DFT results

Calculations on a Si atom (in ClH2OSi; bonded to H, O and Cl, and to O of the surface) of the adsorbed product of the step O-SiHCl2* + H2O → O-SiHCl(OH)* + HCl (earlier: SiHCl3 binds at O-H and loses Cl as HCl) on a-SiO2 functionalized with OH at 4.1 groups/nm² (surface coverage 0.69 nm⁻²) with r2SCAN+rVV10 (remark: one small patch, and a learned potential made the glass; the surface is metastable, as it has a lower form; the product may have lower forms) yield a bond length Si-H of 1.46 Å, a bond length Si-O of 1.61 Å, a bond length Si-Cl of 2.07 Å, a bond length Si-O (to the surface) of 1.62 Å and a height above the adsorbate-free surface's top heavy atom of 0.8 Å. With r2SCAN on r2SCAN+rVV10 geometries, we obtain for a C atom (in C5H6F3O2; bonded to 3 F and C) of reacted trifluoroacetylacetone (enol) (turned into C5H6F3O2 (with H from the slab, on Si)) on H-terminated Si(100)-(2×1) (one H per dimer atom) (surface coverage 0.85 nm⁻²) (remark: other products may be lower) a Bader charge of C (ground state) of 1.82 e, a Bader charge of C (with the core hole, counting its charge) of 0.89 e and an adsorbate's gain of Bader electrons with the core hole (which overstates the charge transfer) of 0.11.